[PBE+D3(BJ)] ZnFeAsCl in Cm, (001) in-plane biaxial strain of -2.4%: longest distance from Cl to its first shell of neighbours = 2.668 Å, strain normal to the (001) plane = 2.687 %
[rev-vdW-DF2] NiZnN2Cl2 in Amm2, at 2 GPa: longest distance from Cl to its first shell of neighbours = 2.300 Å, change in volume = -4.077 %
[DFT-PBEsol] HgCs₂GeCl₆ in Amm2, uniaxially strained by +0.75% along [001]: longest distance from Cl to its first shell of neighbours = 2.662 Å, mean transverse strain = -0.203 %
[PBE+D3(BJ)] NaSbBr₂Cl₂ in Pm, (100) in-plane biaxial strain of +2%: longest distance from Cl to its first shell of neighbours = 2.950 Å, strain normal to the (100) plane = -1.950 %
[DFT-PBE] Sc₂PBr₂Cl in Pmmm, (010) in-plane biaxial strain of -1%: longest distance from Cl to its first shell of neighbours = 2.564 Å, strain normal to the (010) plane = 0.276 %
[DFT-PBE] Cs4ClBr3 in Cmmm, -1% biaxial strain in the (001) plane: longest distance from Cl to its first shell of neighbours = 3.693 Å, strain normal to the (001) plane = 0.384 %
[PBE+D3(BJ)] HfTiBr5Cl3 in P1, +1.5% biaxial strain in the (001) plane: longest distance from Cl to its first shell of neighbours = 2.592 Å, strain normal to the (001) plane = -1.056 %